At the r2SCAN level, C3 Ga1 V4 in P6₃/mmc shows a bulk modulus K of 237 GPa.
According to r2SCAN, Ca1 Pd1 Zn2 in Cmcm has a bulk modulus K of 62 GPa.
According to r2SCAN+rVV10, P2 Se6 Sm1 Tl1 in P2₁ has a bulk modulus K of 29 GPa.
According to r2SCAN, Co1 Ho1 Si2 in Cmcm has a bulk modulus K of 137 GPa.
At the r2SCAN level, Tb4RhIn in F-43m shows a bulk modulus K of 65 GPa.
At the r2SCAN level, F6 Sn1 Sr1 in R-3 shows a bulk modulus K of 3 GPa.
According to r2SCAN+rVV10, Co1 Ge1 Sr1 in P4/nmm has a bulk modulus K of 29 GPa.
According to r2SCAN, Ag2CdGeS4 in Pna21 has a bulk modulus K of 59 GPa.
According to r2SCAN, Cu3 Fe1 Zr4 in P4/mmm has a bulk modulus K of 123 GPa.
At the r2SCAN+rVV10 level, C₁₈H₁₆O₄S₂ in P-1 shows a bulk modulus K of 14 GPa.
According to r2SCAN, Sc3N2 in P-3m1 has a bulk modulus K of 130 GPa.
According to r2SCAN, Au1 Ba6 Zn5 in Cmmm has a bulk modulus K of 25 GPa.
At the r2SCAN level, S3 Sc4 in Cmmm shows a bulk modulus K of 93 GPa.
According to r2SCAN, In1 Pt4 Sr1 in F-43m has a bulk modulus K of 147 GPa.
According to r2SCAN, Ba2 Ir1 La1 O6 in Fm-3m has a bulk modulus K of 138 GPa.
At the r2SCAN level, Rh2Al8Si in C2/m shows a bulk modulus K of 126 GPa.
According to r2SCAN, La2 N7 P3 in C2/c has a bulk modulus K of 168 GPa.
According to r2SCAN, PtZn4 in I4/m has a bulk modulus K of 135 GPa.
According to r2SCAN, Cu1 Ga1 Ru1 Zn1 in Pmmm has a bulk modulus K of 177 GPa.
According to r2SCAN, Cu1 Mg2 Zn2 in Cmc2₁ has a bulk modulus K of 68 GPa.
At the r2SCAN level, Y7Pt3 in P63mc shows a bulk modulus K of 63 GPa.
At the r2SCAN+rVV10 level, C₁₃H₁₄Cl₂N₂Pb in P2₁/m shows a bulk modulus K of 15 GPa.
At the r2SCAN level, NASICON-type Ti₂(PO₄)₃ shows a bulk modulus K of 97 GPa.
At the r2SCAN level, Al1 Re2 in I4/mmm shows a bulk modulus K of 275 GPa.